With MEAM (force field), we obtain for MnFeNi6 [P4/mmm] (+3.6% uniaxial strain along [001]) an atomic volume of 11.4 Å³/atom. Calculations on InPS4 [I-4] (+1.5% biaxial strain in the (100) plane) with GGA-PBEsol yield a low-frequency dielectric constant of 9.5. With optB88-vdW, we obtain for BeZnO2 [Pmn21] (-2% biaxial strain in the (001) plane) a strain energy of 4.595 meV per atom and a mean in-plane stress σ∥ (positive = tensile) of -5.913 GPa. Calculations on ordered ZnS0.25Se0.375Te0.375 [Pm] (-3% biaxial strain in the (001) plane) with GGA-PBE yield an atomic volume of 23.8 Å³/atom. Calculations on Na2HCl [R-3m] with LDA yield a lowest zone-center optical phonon frequency (negative if imaginary) of 140.5 cm^-1. With PBE+U, we obtain for Sr2MnV2O9 [P21] a unit-cell parameter a of 8.297 Å, a unit-cell edge length b of 5.857 Å, a unit-cell edge length c of 9.073 Å and a conventional unit-cell parameter β of 114.5 degrees. With GGA-PBE, we obtain for Ga2AlAs3 [Imm2] (+1.6% uniaxial strain along [010], other dimensions held) an average nearest-neighbor distance of 2.493 Å, a shortest Ga–X distance (X in the first shell) of 2.497 Å and a first-shell Ga bond distance (max.) of 2.512 Å. Calculations on In2B2N3P [P-6m2] with rev-vdW-DF2 yield a calculated bandgap energy of 0.00 eV. With GGA-PBEsol, we obtain for ordered Zr0.6Hf0.4O2 [C2/m] an atomic volume of 10.7 Å³/atom. With GGA-PBE, we obtain for orthorhombic PtSi [Pnma] (-1.5% biaxial strain in the (001) plane) a D(E) averaged from about 0.2 eV below to about 0.2 eV above EF of 0.254 states/eV per atom, a strain energy of 5.953 meV per atom and a mean in-plane stress σ∥ (positive = tensile) of -4.050 GPa. With SevenNet-l3i5 (machine-learned potential), we obtain for ordered PbS0.6Te0.4 [R-3m] an atomic volume of 30.2 Å³/atom. With PET-MAD-S 1.6 (machine-learned potential), we obtain for Zn5S4Se [R3m] an atomic volume of 20.2 Å³/atom. With GGA-PBEsol, we obtain for MgCdS2 [P3m1] (-1% uniaxial strain along [11-20]) a strain energy of 0.407 meV per atom and an axial stress under uniaxial loading (tensile positive) of -0.498 GPa. With PBE+U, we obtain for MnInF5 [Cmcm] a magnetization M of 0.00 μB per atom. Calculations on Na3Pb2 [C2/m] (+3% shear strain between [001] and [010]) with GGA-PBE (remark: doubtful) yield a D(E) averaged from about 0.2 eV below to about 0.2 eV above EF of 0.294 states/eV per atom. With r²SCAN, we obtain for HfWN2 [Cm] a D(E) averaged from about 0.4 eV below to about 0.4 eV above EF of 0.343 states/eV per atom. With GGA-PBEsol, we obtain for a nanosheet of MgSc2Se4 a unit-cell parameter a of 4.089 Å, an average nearest-neighbor distance of 2.536 Å and a thickness t measured between outermost atomic centres of 9.821 Å. Calculations on Sn3GeSi2N8 [Pm] with HSE06@PBE yield a calculated bandgap energy of 2.49 eV. With MACE-MPA-0 (machine-learned potential), we obtain for ordered Ba0.5Ca0.5TiO3 [I-42m] an atomic volume of 12.4 Å³/atom. Calculations on NbAl2 [P6/mmm] with GGA-PBEsol yield a ρ0λ averaged over transport directions of 11.33 10⁻¹⁶ Ω m², a ρλ figure of merit for basal-plane transport of 12.22 10⁻¹⁶ Ω m², a bulk resistivity × MFP, c direction of 9.898 10⁻¹⁶ Ω m², an isotropic Poisson ratio (VRH) of 0.304, a longitudinal wave speed cL in a polycrystal of 6.645 km/s and an isotropic aggregate VS of 3.527 km/s. Calculations on ordered AgMg0.5Hg0.5AsS3 [P1] with HSE06+D3(BJ) yield a calculated bandgap energy of 2.39 eV. Calculations on ordered WSe0.25S1.75 [Cm] (-2% biaxial strain in the (100) plane) with PBE+D3(BJ) (remark: doubtful) yield an average electron effective mass of 0.44 m₀. With PET-MAD-S 1.6 (machine-learned potential), we obtain for ordered Na0.5Li0.5Ta0.5Nb0.5O3 [R3] (+1% uniaxial strain along [1-100], other dimensions held) a strain energy of 0.730 meV per atom and an axial stress under uniaxial loading (tensile positive) of 2.006 GPa. Calculations on ordered Hf0.5Ti0.5Si0.5Ge0.5 [Pm] with SevenNet-0 (machine-learned potential) yield a modulus of rigidity (Hill average) of 53.43 GPa and a Young's modulus (Voigt–Reuss–Hill average) of 141.4 GPa. With GGA-PBE, we obtain for Mg4PdZn [C2/m] (-1% uniaxial strain along [010]) a first-shell Pd bond distance (max.) of 2.764 Å. Calculations on SnTeO5 [Pnma] with r²SCAN yield a calculated smallest direct gap of 0.181 eV. With r2SCAN+rVV10, we obtain for SiTe2 [Ibam] a calculated bandgap energy of 0.37 eV. With GGA-PBE, we obtain for PdPtGe [Pm] (-1.6% biaxial strain in the (010) plane) a unit-cell parameter a of 6.634 Å, a unit-cell edge length b of 3.636 Å, a unit-cell edge length c of 6.671 Å, a calculated density of 13.33 g/cm3, an average nearest-neighbor distance of 2.522 Å and a shortest Pt–X distance (X in the first shell) of 2.462 Å. Calculations on rutile SnO2 (-1.6% biaxial strain in the (001) plane) with GGA-PBE yield a calculated bandgap energy of 0.81 eV. In experiments on unstrained SnO2 (rutile, P42/mnm), the band gap is 3.5 eV. Calculations on Ba2FeF6 [Cmce] with r²SCAN yield a magnetization M of 0.00 μB per atom. Calculations on Pd2CoNi [P3m1] with GGA-PBEsol yield a magnetization M of 0.81 μB per atom. With HSE, we obtain for CdCrO2 [P21/m] a calculated bandgap energy of 0.00 eV.